Computed values

Compound	Space group	Case	Theory	Remark	Result
orthorhombic tantalum carbide (Ta3C)	Cmcm	-	mBEEF	doubtful: it includes the strain energy of another functional's geometry	E_f -0.07 eV/atom
UIrSi2	Immm	-	PBEsol	-	ρ 11.81 g/cm3; average nearest-neighbor distance 2.517 Å; length of lattice vector a 4.191 Å; b-axis length 8.377 Å; length of lattice vector c 15.58 Å; average Si-site bond length (first coordination sphere) 2.416 Å
monoclinic KLaSiSe2S2	P21	-	HSE06	-	calculated energy gap 3.52 eV
monoclinic intermetallic Pt7Ni3	C2/m	spins antiparallel between neighbouring (010) planes	r2SCAN	-	density of states within about 0.4 eV of the Fermi energy 1.083 states/eV per atom; largest local spin magnetic moment μ_spin 1.000 Bohr magnetons; total energy minus that of the run with ferromagnetic starting moments 29.26 meV per Ni atom
orthorhombic intermetallic Rh5Al3	Cmmm	-0.5% biaxial strain parallel to (001)	AM05	-	density of states within about 0.2 eV of the Fermi energy 0.682 states/eV per atom
orthorhombic scandium indium sulfide (Sc3InS6)	Cmc21	-	PBEsol	-	average volume per atom 19.9 Å3/atom
tetragonal intermetallic Mo8Cr	I4/mmm	-	BEEF-vdW	-	average volume per atom 15.5 Å3/atom
Co2B	I4/mcm	-0.5% uniaxial strain along [110]	PBEsol	-	mean lateral strain ε_lat 0.179 %
In2GaSe2S	P3m1	-	SevenNet-l3i5+D3(BJ) (machine-learned potential)	without LO-TO splitting	highest optical phonon frequency at Γ 278 cm⁻¹
rhombohedral Pb6SnSSe6	R3m	-	MACE-MPA-0 (machine-learned potential)	without LO-TO splitting	highest optical phonon frequency at Γ 222 cm⁻¹
Hf3TiPt6	Amm2	-	PBEsol	-	E_f -1.06 eV/atom
InNi4	Immm	spins alternating (110) planes	PBEsol	-	calculated energy gap 0.00 eV
orthorhombic intermetallic Ba2SrCu3In9	Fmm2	-	PET-MAD-S 1.6 (machine-learned potential)	-	minimum optical phonon frequency ω_min at the Γ point (imaginary modes negative) 51.89 cm⁻¹
Pb2FeNbO6	Fm-3m	+1.6% uniaxial strain along [110]	PET-OMat-S (machine-learned potential)	not the ground state	E_strain 1.702 meV per atom; tension-positive uniaxial stress 2.939 GPa
monoclinic vanadium tin platinum sulfide (V2SnPt2S10)	Cm	-	rVV10	-	ρ 5.210 g/cm3; average nearest-neighbor distance 2.408 Å; length of lattice vector a 21.59 Å; b-axis length 3.534 Å; length of lattice vector c 8.155 Å; ∠(a, c) of the conventional cell 107.4 deg
triclinic scandium bismuth oxide (ScBiO3)	P-1	-	r2SCAN	doubtful	average electron effective mass 1.51 m0